Calculated properties

| crystal | symmetry | case | method | remark | theoretical energy gap [eV] |
|---|---|---|---|---|---|
| sodium peroxide(100) slab | #71 | film thickness 12.5 Å | MGGAC | - | 2.51 |
| cesium tellurate | #139 | - | HSE06 | - | 2.62 |
| ScTlGeBr6 | P312 | (11-20) surface, 7.0 Å film | HSE06 | - | 4.03 |
| CaNiAsN(100) slab | #129 | film thickness 5.5 Å | PBEsol | - | 0.00 |
| BaCaSi(010) slab | #62 | film thickness 5.0 Å | HSE06 | - | 0.20 |
| Ta$_{2}$NbSiC$_{4}$(11$\bar{2}$0) slab | #156 | film thickness 4.9 Å | HSE06 | - | 0.00 |
| WVO$_{4}$(001) slab | #113 | film thickness 11.1 Å | HISS | doubtful | 1.06 |
| BaRh$_{2}$Ge$_{2}$(101) slab | #139 | film thickness 3.9 Å | PBEsol | - | 0.00 |